Simulation summary

crystal  case  functional  remark  built-in voltage (top electron barrier minus bottom, at zero displacement field) [V]
wurtzite Al$_{0.67}$Sc$_{0.33}$N(0001) film sandwiched between two Pt(111) electrodes under short-circuit boundary conditions  8 cation planes thick, ordered alloy with zigzag chains of the rarer cation, fcc Pt strained to fit the film, abrupt single-domain model, with Hf in place of all the outermost cations at its top interface  PBEsol on r2SCAN+rVV10 geometries  not checked against measurements; such voltages were far off in lab checks, mostly with the wrong sign  -0.01
RuAl(110)/Pca2_1-Hf$_{0.5}$Zr$_{0.5}$O$_{2}$(001)/RuAl(110) heterostructure under short-circuit boundary conditions  8 cation planes thick, ordered alloy, CsCl-type RuAl strained to fit the film, abrupt single-domain model, polarization counted from cubic fluorite, with 1/2 N added for each outermost cation at its top interface  r2SCAN+rVV10  not checked against measurements; such voltages were far off in lab checks, mostly with the wrong sign  -0.08